First-principles data

compound, space group, functional, result
intermetallic BaLaAuGa, F4̄3m, r²SCAN, density of states within about 0.2 eV of the Fermi level 0.726 states/eV per atom; mean Fermi velocity 4.906 10⁵ m/s
yttrium scandium aluminum nitride (YScAl₂N₄), R3m, mBJ, mean electron mass 0.44 electron masses